Calculated properties

We ran PBEsol on Zn<sub>2</sub>SO (space group P-4m2) (remark: doubtful) and found that its mean phonon thermal conductivity κ<sub>ph</sub> at a temperature of 300 K is 17.24 W/mK.